Calculated properties

Within PET-OMAD-S (machine-learned potential), tetragonal GaIn₃N₂As₂ [P4̄m2] is found to have an energy of formation of 0.04 eV/atom.